Calculated properties

isolated neutral Br–Br diatomic system, state: lowest found, energy reference: free atoms | scalar-relativistic LDA (remark: not checked against measurements) | interatomic potential energy U(r) at r = 1.3 Å: 41.36 eV | interatomic potential energy U(r) at r = 1.4 Å: 25.65 eV | interatomic potential energy U(r) at r = 1.5 Å: 15.14 eV | interatomic potential energy U(r) at r = 1.6 Å: 8.186 eV | interatomic potential energy U(r) at r = 1.8 Å: 0.695 eV | interatomic potential energy U(r) at r = 2 Å: -2.245 eV
isolated Mo adatom on Ru(0001) whose top layer contains Mn at a fraction of 1/4 | PBEsol (remark: not checked against measurements; the added element's arrangement is assumed) | ΔE$_{hop}$, easy direction: 0.802 eV
AlN(0001), with NH2 on three in four of the top Al atoms and NH3 on the rest, reaction NH2* + aniline → NHPh* + NH3, 1.00 nm² cell, gas at 10 Pa | transition-state theory on r²SCAN+rVV10 (remark: this method missed its lab check on sticking probabilities; a higher saddle may lie on the way; the polar slab has an unscreened field; the saddle may be that of another motion) | activation energy for reaction out of the adsorbed state from the Arrhenius equation at 250 °C: 1.91 eV | log10(A / s⁻¹) for the reaction from the adsorbed state at 250 °C: 12.0 | log10 of the surface reaction rate constant relative to the adsorbed state, k in s⁻¹, T = 250 °C: -6.4 | log10 of the back-reaction rate constant in s⁻¹ at 250 °C: 2.7 | log10 of the reaction probability at 250 °C: -17.8
zinc-blende Si$_{0.5}$Ge$_{0.5}$, Zn at the Si position, ordered phase of the alloy, minimum-energy defect configuration at each q | r²SCAN (remark: not checked against measurements) | elastic dipole P at charge -2, Fermi level at the valence band maximum, with P$_{ij}$ = P δ$_{ij}$ (positive for expansion of the host): 1.4 eV
gaseous TiCpF2⁺, singlet, cation of: (cyclopentadienyl)difluorotitanium | ωB97X-D3(BJ) | ZPVE: 2.455 eV
monoclinic P21/c ZrO$_2$ co-doped with Ca (3.12%) and Ta (6.25%) on the cation sublattice, fully relaxed, single Zr$_{29}$Ta$_2$CaO$_{64}$ SQS | r²SCAN (remark: not checked against measurements) | E − E_Pca2_1: -47.5 meV per formula unit
interstitial fluorine in amorphous gallium zinc oxide (Ga:Zn = 1:2), site of a threefold-coordinated fluoride anion at charge -1, F bound to Ga at 2.01 and 2.11 Å and Zn at 2.28 Å, E$_F$ at the bottom of the conduction band, ½F$_2$ reference | HSE06 (relaxed in HSE06) (remark: a learned potential made the glass; not checked against measurements; one site in one model) | E^f (q = -1): -2.84 eV
an isolated pair of neutral O and Pt atoms, lowest electronic state found | scalar-relativistic r²SCAN | HOMO level at 0.5 Å separation: -4.48 eV | HOMO level at 0.6 Å separation: -5.31 eV | HOMO level at 0.7 Å separation: -4.86 eV | HOMO level at 0.8 Å separation: -4.59 eV | HOMO level at 0.9 Å separation: -4.38 eV | HOMO level at 1 Å separation: -4.33 eV
gaseous Mo(SiH3O)2F2 | ωB97M-V//ωB97X-D3(BJ) | ground-state spin multiplicity: 3
reaction Ir(MeCp)(cod)(g) + 37/2 H2(g) → Ir(s) + 14 CH4(g), cod: 1,5-cyclooctadiene | r²SCAN+rVV10//rev-vdW-DF2 (remark: this method missed its lab check, putting depositions too far uphill) | electronic energy change of the reaction, ΔE: -16.59 eV | reaction Gibbs energy at 200 °C with all gaseous species at partial pressures of 1 bar: -11.88 eV | reaction Gibbs energy at 300 °C with all gaseous species at partial pressures of 1 bar: -11.45 eV | reaction Gibbs energy at 400 °C with all gaseous species at partial pressures of 1 bar: -10.95 eV
MoSi$_2$ (space group #139), stacking fault in the (110) plane, fault vector 1/4[1$\bar{1}$1], 3% compressive strain normal to the plane, including work against the constant stress | LDA on r²SCAN geometries (remark: the same calculation in r2SCAN missed its lab check) | planar fault energy: 164 mJ/m²
(2×1) Si(100) with H on every dimer atom, one each, etch step (*Si)2(*SiH)SiH + Cl2(g) → (*Si)2SiHCl + *SiHCl (Cl2 breaking the Si-Si dimer bond), surface unit cell of 1.18 nm² | RPBE//r²SCAN+rVV10 (remark: not checked against measurements) | adsorption energy before reaction (negative if bound): 0.15 eV | reaction energy from the separated reactants to the product: -2.61 eV
isolated system of one neutral carbon atom and one neutral molybdenum atom, most stable electronic state found | scalar-relativistic r²SCAN | HOMO level at 0.9 Å separation: -3.16 eV | HOMO level at 1 Å separation: -3.57 eV | HOMO level at 1.1 Å separation: -3.43 eV | HOMO level at 1.2 Å separation: -3.48 eV | HOMO level at 1.3 Å separation: -3.64 eV | HOMO level at 1.4 Å separation: -3.85 eV
the reaction CH2NCH* → CH2NC* + H* on Ni/Si-terminated NiSi(111) | RPBE//rev-vdW-DF2 | activation energy (E$_a$) relative to the adsorbed reactant state: 1.16 eV
isolated slab with 5 metal-atom layers built from bulk ferroelectric Pca21 ZrO$_2$ in the (111) orientation, polar axis along c, 3 H$_2$O adsorbed on each surface per 46 Å² cell | r²SCAN+rVV10 (remark: this method missed its lab check; includes the effect of the field from its faces' net charge) | total-energy change on adsorption per H$_2$O added to the pristine slab (negative if stabilizing): -1.396 eV
process e⁻ + W(CF$_3$)F$_5$ → WF$_5$⁻ + CF$_3$ (DEA, gas phase) | B2GP-PLYP-D3(BJ)//ωB97X-D3(BJ) (remark: not checked against measurements) | 0 K thermochemical threshold energy: -0.53 eV